formula  space group  method  result
Ni3Mn(PO4)4  Pm  r2SCAN+U  resistivity times mean free path along worst axis 359 ×10⁻¹⁶ Ω m²; spin polarisation of current 100 %
triclinic Ba3EuF10  P-1  r²SCAN  net moment 0.36 μB/atom
monoclinic SrP4  P21/c  r2SCAN+rVV10  elastic constant (C46) 1.5 GPa
trigonal Y2MgRh3  P-3m1  r²SCAN  interband ε2 (0.5 eV) 58; interband ε2 (0.75 eV) 50; interband ε2 (1 eV) 41; interband ε2 (1.25 eV) 28; interband ε2 (1.5 eV) 19; interband ε2 (2 eV) 12
monoclinic Y6N3SeS2  C2/m  r²SCAN  elastic constant (C46) -11.5 GPa
TaNb2B4  Immm  r²SCAN  shear modulus 217 GPa; Young's modulus 522 GPa; Poisson ratio 0.20; density 9.35 g/cm³; hydrostatic bulk modulus 291 GPa; universal anisotropy index 0.09
RbAgIrF6  C2  r²SCAN  magnetisation 0.067 T
trigonal Ba2SrIn2  P-3m1  r²SCAN  net moment 0.00 μB/atom